We ran r2SCAN molecular dynamics on the recoil ejection of CuO from the surface of initially adsorbate-free Cu(111) slab with O added at an areal density of 1.5 nm⁻² (7.744 eV outward recoil normal to the surface applied to all of CuO including shared ligands, one trajectory, 9 Cu-Cu and 2 O-Cu bonds to the surface, Cu 1.09 Å below the highest atom, A = 0.66 nm², T = 0 K) and found that its magnetic moment within the CuO's atomic spheres (at 13.43 fs) is 0.00 μB, its magnetic moment within the CuO's atomic spheres (at 26.17 fs) is 0.00 μB, its magnetic moment within the CuO's atomic spheres (at 41.91 fs) is 0.00 μB, its magnetic moment within the CuO's atomic spheres (at 61.77 fs) is 0.00 μB, its magnetic moment within the CuO's atomic spheres (at 81.8 fs) is 0.00 μB and its magnetic moment within the CuO's atomic spheres (at 100.89 fs) is 0.00 μB.